clean TiN(100), Si atom (in I3Si; bonded to 3 I, and to Ti of the surface) of reacted SiI4 (split into I3Si (on Ti) and I (on Ti)), adsorbate coverage of 0.86 per nm²
functional: r²SCAN on r²SCAN+rVV10 geometries
remark: other products may be lower
Bader charge on Si in the ground state: 0.91 e
Bader charge of Si with the core hole (hole charge included): 0.08 e
Bader electrons gained by the adsorbate upon core-hole creation (overestimates the charge transfer): 0.98

HfO2/SiO2 on a (110)-oriented silicon substrate, O atom (bonded to 1 Si at 1.64 Å and 2 Hf at 2.14 to 2.20 Å; 2.4 Å from the defect's centre; 0.6 Å into the amorphous SiO2 from the SiO2/HfO2 interface nearest the channel's upper face) at an O vacancy (charge 0; 1.5 Å into the amorphous HfO2 from the SiO2/HfO2 interface nearest the channel's upper face) in a stack
functional: DFT-HSE06
remark: one small model of the interface
q_IAO(O) in the ground state: -0.84 e

reaction HfCl4(g) + 5/2 Si2Cl6(g) + 3/2 H2(g) → HfSi(s) + 4 SiCl4(g) + 3 HCl(g)
functional: rev-vdW-DF2
remark: this method missed its lab check, putting depositions too far uphill
reaction energy from total electronic energies: 2.97 eV
Gibbs free energy change at 200 °C for gaseous reactants and products each at 1 bar: 1.87 eV
Gibbs free energy change at 300 °C for gaseous reactants and products each at 1 bar: 1.65 eV
Gibbs free energy change at 400 °C for gaseous reactants and products each at 1 bar: 1.45 eV

diamond-cubic Ge (Fd-3m, #227), (In_Ge + S_Ge) complex, at the measured lattice, charge 0, spin 1/2, about C3v symmetry, nucleus: Ge with 4 Ge at 2.45 to 2.46 Å, 9.8 Å from the atom with the most spin, mean of 3 alike
functional: DD-PBE0 on HSE06 geometries
remark: the cell is far too small for this state; sensitive to the k-mesh
integrated spin magnetization in the atom's Voronoi volume: 0.004 electrons

Mn-substituted In2O3 (Ia-3, 3.12% of In atoms replaced, dopant density 9.5×10²⁰ cm⁻³), ordered array of neutral impurities, 6 nearest-neighbor O, pure host's r2SCAN lattice, local symmetry 2, spin-orbit coupling neglected
functional: TASK on r²SCAN geometries
remark: not checked against measurements; another form is close in energy, and other methods may prefer it
average energy of the lowest minority-spin Mn d-like level in the conduction band referenced to the VBM: 5.21 eV
lower band edge of the lowest minority-channel Mn d resonance in the conduction band with respect to the VBM: 4.89 eV
top of the lowest Mn d level in the minority-spin channel of the conduction band above the valence band maximum: 5.37 eV
percent occupancy of the lowest minority-spin Mn d resonant level in the conduction band: 0.0 %
localisation on the Mn atom of the lowest minority-spin Mn d band in the conduction band: 83 %

polar orthorhombic (Pca21) Hf0.5Zr0.5O2 with Ba on 3.12% of the cation sites and compensating vacancies on 1.56% of the O sites, (111) film at -2% biaxial strain, one quasi-random Zr16Hf15BaO63 cell, uniform polarization reversal with the polar and spacer layers swapping roles
functional: DFT-r2SCAN
remark: not checked against measurements
transition-state energy for polarization switching, relative to the initial polar state: 47.0 meV per formula unit
relative energy of the reversed state (initial state = 0, dopants not redistributed): 36.6 meV per formula unit
P_s along c (ΔP/2): 48.9 μC cm⁻²

amorphous gallium zinc oxide with an atomic Ga:Zn ratio of 1:1, O atom (bonded to 2 Ga and 1 Zn at 1.83 to 1.94 Å), non-defective cell, melt-quench realization 5
functional: HSE06 on r²SCAN geometries
remark: such values missed their lab check; a learned potential made the glass
oxygen-17 quadrupolar coupling C_Q: 5.58 MHz

gas-phase silylation reaction SiH3N(CH3)2 + Si2Cl6 → CH3N(CH3)SiH2SiCl3 + SiHCl3
functional: r²SCAN-D4//ωB97X-D3(BJ)
remark: not checked against measurements
singlet TS enthalpy relative to isolated reactants (T = 298 K): 189.7 kJ/mol

the gas-phase ion-pair formation e⁻ + TiF(NMe2) → TiF⁻ + NMe2⁺ (rearranged) + e⁻
functional: B2GP-PLYP-D3(BJ)//ωB97X-D3(BJ)
remark: not checked against measurements
thermochemical reaction threshold ΔE(0 K): 8.42 eV

hydroxyl-covered monoclinic HfO2(001) with a bridging OH density of 7.6 × 10¹⁴ cm⁻², C atom (in C5HF6O2; bonded to 3 F and C; one of 2 alike) of reacted hexafluoroacetylacetone (enol) (split into C5HF6O2 (on Hf) and H (on O)), adsorbate coverage of 0.95 per nm²
functional: PBEsol ΔSCF on r²SCAN+rVV10 geometries
remark: its lab check passed, but had no case like this; other products may be lower
C 1s core ionization energy (relative to the vacuum level of the surface with no adsorbate, calibrated using one experimental peak): 297.08 eV

amorphous In-Ga-Zn oxide (In:Ga:Zn = 1:4:1), O atom (of a hydroxyl; neighbours Ga at 1.87 Å (which has 4 O), Ga at 2.15 Å (5 O), In at 2.34 Å (6 O); H at 0.995 Å; 1.0 Å from the defect) at interstitial H (charge +1; as a hydroxyl; nearest metals Ga at 2.2 Å, Zn at 2.4 Å, Ga at 2.7 Å, In at 2.8 Å and In at 2.9 Å)
functional: LAK ΔSCF on r²SCAN geometries
remark: a learned potential made the glass; without the cell's charged background, about 0.2 eV higher per unit of positive charge
XPS chemical shift ΔE_b of the O 1s level relative to its mean in the defect-free film: 1.71 eV

the intermediate in the aqueous cleavage of the Ge-Ge bond of GeH(GeH3)2-GeH3 (a cluster model of germanium) by OH⁻ with N(CH3)4⁺, 3 further explicit waters, etchant at 1 mol/L, its parts already together, direct path with no adduct; at this point: with the bond broken and a new group on the center
functional: B3LYP-D4/C-PCM
Ge–Ge_LG distance (LG: leaving group): 4.376 angstrom
length of the new Ge-O bond: 1.846 angstrom
bond angle between the newly attached and departing groups: 45 °